First-principles data

formula	symmetry	system	theory	remark	E_surf [J/m²]	measured
Co3Cu5	R-3m	(01-15) face	DFT-PBEsol	-	2.08	-
ZrReSi	Pnma	(101) face	DFT-r2SCAN	-	2.15	-
AgZn2GaS4	Pmn21	(120) face	r²SCAN+rVV10	-	0.57	-
ScMoO4F	Pnma	(011) surface	DFT-r2SCAN	-	0.50	-
TaCuSi	Pnma	(101) surface	DFT-r2SCAN	-	2.32	-
FeBeSi	Fdd2	(010) face, spin polarization neglected	DFT-r2SCAN	-	2.36	-
VS2	I-4m2	(110) surface	r²SCAN+rVV10	perhaps lowered by a distortion	0.39	-
Hf2TaC2N	R-3m	(01-18) surface	DFT-r2SCAN	-	2.10	-
Ti2SiC	P63/mmc	(10-11) face	DFT-r2SCAN	-	2.26	-
thortveitite (Sc2Si2O7)	C2/m	(20-1) surface	DFT-r2SCAN	-	1.23	-
Tl2Nb2O7	Fd-3m	(331) face	DFT-r2SCAN	-	0.63	-
Co2HfAl	Fm-3m	(331) face	DFT-r2SCAN	-	2.62	-
BaSr2MnPHF4	R3m	(01-15) surface	DFT-r2SCAN	may be polar	0.62	-
ordered CrSeI0.5Br0.5	P3m1	(0001) face	r²SCAN+rVV10	-	0.13	-
NaLi6La4V8O24	Pmm2	(11-1) face	DFT-r2SCAN	-	1.16	-
LaTaON2	Ima2	(301) face	r²SCAN+rVV10	-	1.90	-
Mn2Fe3F13	Cmmm	(130) surface	r²SCAN+U	perhaps lowered by a distortion	0.59	-
KFeO2	Fdd2	(011) face	DFT-r2SCAN	-	0.61	-
La4GdO7	R-3m	(01-12) surface	DFT-r2SCAN	-	0.64	-
SiO2	R-3	(10-10) face	r²SCAN+rVV10	-	1.48	SiO2 (quartz, P3121): surface energy 1.03 J/m² ((10-10) face)
PaOs3B	P63/mmc	(10-13) surface	DFT-r2SCAN	-	2.45	-
CaNb3O6	Immm	(100) face	DFT-r2SCAN	-	0.83	-
Li2Ca2NdYF12	P3	(10-10) face, differently terminated	DFT-r2SCAN	perhaps lowered by a distortion	1.05	-
Ba2Ge	Pnma	(210) face	DFT-r2SCAN	-	0.54	-
YMnScS4	Imma	(121) face	DFT-r2SCAN	-	0.76	-
Nb2W3Mo4	P-3m1	(10-13) face	DFT-r2SCAN	-	3.10	-
Al3VO7	C2	(10-1) surface	DFT-r2SCAN	-	1.21	-
MnFeB	C2/m	(010) face	DFT-r2SCAN	-	2.68	-
Ti7WCo16Si8	Fm-3m	(100) face	DFT-r2SCAN	-	2.78	-
Cs2CuSbCl6	Fm-3m	(111) face	DFT-r2SCAN	perhaps lowered by a distortion	0.22	-
S	Pnnm	(021) face	r²SCAN+D4	-	0.12	-
Ca3Fe4Sn13	Pm-3n	(100) face	DFT-r2SCAN	-	0.64	-